Sc2SbSe [P-6m2] by r²SCAN → states at the Fermi level 0.45 per eV per atom
tetragonal Zr-Ta-Ga compound ZrTa2Ga2 [P4/mbm, #127] by r²SCAN → states at the Fermi level 0.54 per eV per atom
orthorhombic V-Rh-Zn compound VRh3Zn2 [Cmmm, #65] by r²SCAN → states at the Fermi level 0.39 per eV per atom
monoclinic Ni3Cr(PO4)4 [Pm, #6] by r2SCAN+U → states at the Fermi level 0.10 per eV per atom
orthorhombic scandium manganese carbide (Sc2MnC3) [Pbam, #55] by r²SCAN → states at the Fermi level 0.27 per eV per atom
cubic Sc6Sn2CO [Fm-3m, #225] by r²SCAN → states at the Fermi level 0.51 per eV per atom
hexagonal titanium niobium sulfide (TiNb4S8) [P6_3/mmc, #194] by r²SCAN → states at the Fermi level 0.22 per eV per atom
monoclinic PtGeSe [P2_1/c, #14] by r²SCAN → states at the Fermi level 0.005 per eV per atom
V10Ge3Si3 [Fmm2] by r²SCAN → states at the Fermi level 0.39 per eV per atom
rhombohedral magnesium hafnium arsenide (MgHfAs2) [R-3m, #166] by r²SCAN → states at the Fermi level 0.15 per eV per atom
orthorhombic Ni-Al compound Ni5Al2 [Cccm, #66] by r²SCAN → states at the Fermi level 0.50 per eV per atom
orthorhombic Ba-Mg-In compound BaMg3In3 [Pmmn, #59] by r²SCAN → states at the Fermi level 0.35 per eV per atom
ScZr6Fe2 [C2/m] by r²SCAN → states at the Fermi level 0.82 per eV per atom
orthorhombic calcium silicide (Ca2Si3) [Cmcm, #63] by r²SCAN → states at the Fermi level 0.42 per eV per atom
tetragonal Mg-Hf-Co compound MgHf2Co3 [P4/mmm, #123] by r²SCAN → states at the Fermi level 0.50 per eV per atom
orthorhombic Zr-Cu-Sn compound ZrCuSn [Pnma, #62] by r²SCAN → states at the Fermi level 0.38 per eV per atom